compound; system; theory; remark; result
OH-terminated α-cristobalite SiO2(101) with 4.9 single Si-OH groups per nm²; band of the symmetric C-H stretch of CH2 bonded to two C (one mode per cell) at the reacting site after the step O-H* + Ru(EtCp)(dmpd) → O-Ru(EtCp)* + Hdmpd (dmpd = 2,4-dimethylpentadienyl), 1.6 nm² per periodic cell; r²SCAN+rVV10; "not checked against measurements; the product may have lower forms"; IR intensity per cell with the field normal to the surface 23 km/mol
Si(001)-(2×1):H surface (termination intact outside the sites involved); "band of the skeletal bend at B bonded to two Cl and Si (mixed with the skeletal bend at Si bonded to B and three Si; motion of the slab's own bonds; one mode per cell) at the reacting site after the step BCl3(g) → BCl2* + Cl* (at the two atoms of one dimer (bare Si and bare Si)), 2.4 nm² per periodic cell"; DFT (PBEsol); "not checked against measurements; the product may have lower forms; rough, from few k-points"; infrared band strength per cell, summed over the two in-plane axes 9.3 km/mol
hydroxylated (001)-oriented monoclinic HfO2 surface with 7.6 × 10¹⁴ bridging OH/cm²; "band of the rock of CH3 bonded to Si (the highest in wavenumber of 3 such; 3 modes per cell) at the reacting site after the step O-H* + SiMe3(NMe2) → O-SiMe3* + HNMe2, 1.1 nm² per periodic cell"; DFT (PBEsol); "not checked against measurements; the product may have lower forms"; IR intensity per cell with the field normal to the surface 14 km/mol
β-Si3N4(0001) functionalized with OH at 6.0/nm² and NH at 6.0/nm²; band of the N-H stretch of hydrogen-bonded NH bonded to two Si (9 modes per cell), 1.5 nm² per periodic cell; rev-vdW-DF2; not checked against measurements; IR intensity per cell with the field normal to the surface 86 km/mol